DFT results

alpha′-Ga₂S₃ (Cc, no. 9), Ta-for-Ga substitution (site 2 of 2), sublattice concentration 1/12
functional: r2SCAN meta-GGA
remark: doubtful
largest spin moment on one atom: 0.908 μB